compound	space group	system	theory	remark	E_surf [J/m²]	measured
alpha-cristobalite silicon(IV) oxide (100) surface	P41212, #92	10.2-Å-thick slab	DFT (LDA)	doubtful: it includes the strain energy of another functional's geometry	2.1	SiO2 (phase not stated): mean surface energy 0.287 J/m²
SnS2 (stannic sulfide)	I-42d, #122	(110) facet, 13.6-Å-thick slab	PW91	doubtful: it includes the strain energy of another functional's geometry	0.5	-